Computed values

Br3CF3Ge (space group C2/m) was studied in HSE06+D3, where its first-shell ⟨d⟩ at the Br site equals 2.268 Å.
Within HSE06+D3, C5H5FBrN (space group P21/m) is found to have a first-shell ⟨d⟩ at the Br site of 2.050 Å.
Br2Cs2F4Hf (space group C2/m) was studied in DFT-PBEsol, where its first-shell ⟨d⟩ at the Br site equals 2.658 Å.